Within DFT-HSE06, a neutral Cu-on-Sn antisite in CuSnAsS4 [Imma] (28-atom cell) is found to have a calculated largest energy gap near the Fermi level of 0.238 eV, a calculated highest occupied to lowest unoccupied eigenvalue gap of 0.000 eV, a net μ_spin per cell of 3 μB and a maximum site-projected spin moment of 0.515 μB.
Within DFT-HSE06, Cu10In5B5As2S18 [P1] (far pair) is found to have a calculated largest energy gap near the Fermi level of 1.793 eV and a calculated highest occupied to lowest unoccupied eigenvalue gap of 0.039 eV.
Within DFT-HSE06, a neutral P-on-As antisite (site 1 of 2) in In8PAs6Sb [Fmm2] (32-atom cell) is found to have a calculated largest energy gap near the Fermi level of 0.398 eV and a calculated highest occupied to lowest unoccupied eigenvalue gap of 0.398 eV.
Within DFT-HSE06, a neutral I-site vacancy in Tl6SI4 [P4/mnc] (44-atom cell) (remark: doubtful: a missing or small moment may come from starting with too little spin, or none) is found to have a calculated largest energy gap near the Fermi level of 1.945 eV and a calculated highest occupied to lowest unoccupied eigenvalue gap of 0.000 eV. Measurements on undoped Tl6SI4 (P4/mnc) find a band gap of 2.04 eV (direct).